Simulation summary

We ran MACE-MPA-0 (machine-learned potential) on FeIr2 (001) in #12 (12.1 Å film) (remark: not the ground state) and found that its surface formation energy is 2.70 J/m².
We ran revTPSS on the (10-10) surface of CsMo3Te3 in P63/m (8.7 Å film) (remark: doubtful) and found that its vacuum work function is 2.80 eV.
We ran hybrid DFT (HSE06) on a neutral O interstitial in Hf3Cu2Zn9 in C2/m (28-atom cell, from the pure elements) (remark: doubtful: it includes the strain energy of another functional's geometry) and found that its formation enthalpy is -2.91 eV.
When the (111) surface of UAl3 in Pm-3m (4.9 Å film) is calculated with DFT-PBEsol (remark: not the ground state; doubtful: differences from other cells or methods may come from unequal k-meshes, smearings or other settings), the maximum local spin moment is 1.965 μB.
When Ni2MoGe3 in #26 is calculated with DFT (r2SCAN), the density of states within about 0.4 eV of the Fermi energy is 0.298 states/eV per atom.
We ran DFT (r2SCAN) on Sn_Ti in tialite (dialuminium titanium pentaoxide) (1 in 6) and found that its substitutional energy is 5.03 eV.
We ran DFT (r2SCAN) on the (11-20) surface of BaMg2Zn2Ge2 in R-3m (8.9 Å film) and found that its vacuum work function is 3.46 eV.
When Ti5MnPt6 in #71 is calculated with DFT-PBEsol, the density of states within about 0.4 eV of the Fermi energy is 0.892 states/eV per atom, the spin polarization near the Fermi level is -3.44 %, the G_H is 98.69 GPa, the Young's modulus (Voigt–Reuss–Hill average) is 255.7 GPa, the maximum local spin moment is 2.702 μB and the Poisson's ratio ν_H in the Hill approximation is 0.296.
When Sc6BiSe3 (010) in #11 (7.7 Å film) is calculated with optB88-vdW, the vacuum work function is 3.58 eV.
We ran PET-MAD-S 1.6 (machine-learned potential) on AlB2P2As in #5 and found that its atomic volume is 14.9 Å^3/atom.
When Ba2P (001) in #227 (13.1 Å film) is calculated with WC, the vacuum work function is 0.63 eV.
We ran optB88-vdW on LaCrS3 (001) in #62 (19.4 Å film) and found that its maximum local spin moment is 3.055 μB.
When CaRu2GeAs in #107 is calculated with SevenNet-l3i5 (machine-learned potential), the B_0 is 103 GPa.
When H_i^{0} in Na10SrSn12 in #217 (46-atom cell, from the pure elements) is calculated with MACE-MPA-0 (machine-learned potential), the formation enthalpy is 0.48 eV.
We ran hybrid DFT (HSE06) on S_P (site 1 of 2) in Mg2Si2P3As in #5 (4.17% S) and found that its theoretical largest energy gap near the Fermi level is 1.863 eV and its theoretical E_LUMO − E_HOMO is 0.000 eV.
We ran DFT (r2SCAN) on Rb2CaZn2S4 in #12 and found that its unit-cell parameter a is 15.34 Å, its b-axis length is 3.997 Å and its cell length c is 7.809 Å.
When V_Na^{0} in CsKNa2Te2 in #99 (24-atom cell) is calculated with DD-PBE0 (remark: doubtful), the cell spin magnetic moment is 1 μB.
When Ba2CaPd3O6 in #69 is calculated with HISS, the theoretical largest energy gap near the Fermi level is 3.698 eV and the theoretical E_LUMO − E_HOMO is 3.698 eV.
We ran PET-MAD-S 1.6 (machine-learned potential) on TaRhP in #62 and found that its formation enthalpy is -0.86 eV per atom.
When TiCu2 (100) in #63 (7.9 Å film) is calculated with r2SCAN+D3(BJ)-ATM, the vacuum work function is 4.83 eV.
When Cd substituting for Co in TiCoSi in P-62m (1 in 9) is calculated with DFT (LDA) (remark: doubtful: it includes the strain energy of another functional's geometry), the substitutional energy is 2.30 eV.
When Sn_Ge in Ti2Ge in #139 (1 in 10) is calculated with DFT (LDA), the density of states within about 0.4 eV of the Fermi energy is 0.977 states/eV per atom.
When Cd2Mg5ZnTe8 in #38 is calculated with optB88-vdW (remark: doubtful: it includes the strain energy of another functional's geometry), the alloy formation enthalpy from the Pmm2 parent compounds CdZn3Te4 and CdMg3Te4 is 3.816 meV atom⁻¹.
When Fe_Co (10-fold site) in ThCo9Si2 in #141 (1 in 18) is calculated with hybrid DFT (HSE06) (remark: doubtful: the cell isn't fully relaxed), the density of states within about 0.4 eV of the Fermi energy is 0.290 states/eV per atom, the spin polarization near the Fermi level is 23.36 %, the cell spin magnetic moment is 33.01 μB and the maximum local spin moment is 3.188 μB.